First-principles data

Crystal, Space group, Method, Remark, Mixing energy relative to HfSnGe2O8 and HfSnSi2O8 in the I-4 structure [meV atom⁻¹]
SnHfSiGeO8, #82, r2SCAN+rVV10, doubtful: it includes the strain energy of another functional's geometry, 10.38